Computed values

| compound | space group | case | theory | remark | result |
|---|---|---|---|---|---|
| Ti2CoNi | Fm-3m | - | DFT (r2SCAN) | - | density 6.61 g/cm³; cohesive energy 5.04 eV/atom; states at Fermi level 0.792 per eV per atom |
| LiMnVO4 | Cmcm | - | a test of r2SCAN+U's magnetic order (no splitting calculated) | - | mean altermagnetic splitting in HSE06 0.000 eV |
| AgCo3CrSe5 | R3m | - | DFT (r2SCAN) | - | volume 21 Å³/atom |
| SrCu2S2 | P-3m1 | - | hybrid DFT (HSE06) | - | calculated least direct gap 2.21 eV |
| BaRu(CN)2 | P21/m | - | DFT (r2SCAN) | the magnetic order is undecided | largest atomic moment 0.39 μB; magnetisation 0.05 T; size of the spin polarisation at Fermi level 35 %; lead of parallel spins over the best other order 0.0 meV per magnetic atom |
| Nb5C4 | P-3m1 | no spin | DFT (PBE) | - | density 7.71 g/cm³; cohesive energy 7.93 eV/atom; states at Fermi level 0.51 per eV per atom |
| Cs4KAgAs2 | P63/mmc | - | r2SCAN+rVV10 | - | energy of formation -0.4 eV/atom |
| NbSeSCl2 | C2/m | - | r2SCAN+rVV10 | - | calculated band gap 1.3 eV |
| delafossite CuScO2 | R-3m | - | DFT (PBE) | - | density 4.48 g/cm³; energy above competing phases -3 meV/atom; cohesive energy 5.84 eV/atom |
| Cs6RbTlO4 | P3m1 | - | r2SCAN+rVV10 | - | net moment 0.0 μB/atom |
| Pb2HgF6 | P-62c | compare: mixture | RPBE against the same mixture | - | energy in RPBE above the mixture of its competing phases 42 meV per atom |
| BaBe3O4 | P-62c | - | DFT (r2SCAN) | - | volume 11 Å³/atom |
| Tl2CrTiCl6 | C2/m | - | DFT (r2SCAN) | - | largest atomic moment 3.33 μB; magnetisation 0.00 T; lead of parallel spins over the best other order -107 meV per magnetic atom |
| Ca2FeO3Cl | P4/nmm | - | PBEsol+DMFT at 600 K | - | magnetic ions' share of the states at the poorer edge of that gap 57 % |
| LiAgIn2Po4 | Pc | - | r2SCAN+rVV10 | - | density 6.79 g/cm³; energy above competing phases 29 meV/atom; cohesive energy 2.81 eV/atom |
| MgMoN2 | R3m | - | DFT (r2SCAN) | - | energy of formation -1.0 eV/atom |
| Er5Ga3 | P63/mcm | - | DFT (r2SCAN) | - | energy of formation -0.6 eV/atom |
| FeO2 | P2/c | - | DFT (r2SCAN) | - | density 5.25 g/cm³; energy above competing phases 34 meV/atom; cohesive energy 4.83 eV/atom; states at Fermi level 0.07 per eV per atom |
| Pb2ScTaO6 | R3 | - | r2SCAN+rVV10 | - | density 9.12 g/cm³; cohesive energy 6.24 eV/atom |
| Er2Ir3Si5 | Ibam | - | DFT (PBE) | - | shear modulus 62 GPa; Young's modulus 166 GPa |
| LiCaN | Cmcm | - | evGW0 | - | calculated band gap 1.5 eV |
| 1T-TiSeS | - | - | r2SCAN+rVV10 | - | density 4.25 g/cm³; energy above competing phases -3 meV/atom; cohesive energy 4.98 eV/atom; states at Fermi level 0.11 per eV per atom |
| NaAlS2 | R-3m | - | DFT (r2SCAN) | - | volume 18 Å³/atom |
| Na3Fe2S4 | C2/c | - | DFT (r2SCAN) | - | energy of formation -1.0 eV/atom |